Simulation summary

We ran optB88-vdW on rev-vdW-DF2 geometries on an ordered monolayer of the thiol C7H8S (R-SH → RS* + ½ H2, R = benzyl) on bare Ru(0001) (3.17 molecules per nm², 1 per cell) (remark: not checked against measurements; noisy by about 0.05 eV) and found that its work function of the uncoated surface is 5.32 eV. When an ordered monolayer of the carboxylic acid C19H38O2 (R-COOH → RCOO* + ½ H2, R = octadecyl) on bare (110)-oriented molybdenum surface (packing density 4.09 molecules/nm², 2 per supercell) is calculated with r²SCAN+rVV10 on rev-vdW-DF2 geometries (remark: not checked against measurements), the work function of the uncoated surface is 4.77 eV. When an ordered monolayer of the thiol C12H26S (R-SH → RS* + ½ H2, R = dodecyl) on bare (111)-oriented silver surface (packing density 3.97 molecules/nm², 2 per supercell) is calculated with BEEF-vdW on rev-vdW-DF2 geometries (remark: not checked against measurements), the work function of the uncoated surface is 4.67 eV. When an ordered monolayer of the phosphonic acid C6H7O3P (R-PO(OH)2 → RPO3* + H2, R = phenyl) on bare (111)-oriented copper surface (packing density 4.55 molecules/nm², 2 per supercell) is calculated with optB88-vdW on rev-vdW-DF2 geometries (remark: not checked against measurements; noisy by about 0.05 eV), the work function of the uncoated surface is 5.08 eV. When an ordered monolayer of the thiol C7H8S (R-SH → RS* + ½ H2, R = benzyl) on bare (111)-oriented gold surface (packing density 4.58 molecules/nm², 2 per supercell) is calculated with rev-vdW-DF2 (remark: not checked against measurements; without the herringbone reconstruction), the work function of the uncoated surface is 5.48 eV. We ran r²SCAN+rVV10 on rev-vdW-DF2 geometries on an ordered monolayer of the carboxylic acid C12H24O2 (R-COOH → RCOO* + ½ H2, R = undecyl) on bare W(110) (3.54 molecules per nm², 1 per cell) (remark: not checked against measurements) and found that its work function of the uncoated surface is 5.02 eV.